First-principles data

Within PBEsol, the band of the Si-H stretch of SiH bonded to three Si (one mode per cell) at the reacting site before the step Si-H* + HfCl4 → Si-HfCl3* + HCl on hydrogen-terminated silicon (111) with one hydrogen atom on every surface atom (1.2 nm² cell) (remark: not checked against measurements) is found to have an infrared intensity (per cell, field normal to the surface) of 12 km/mol.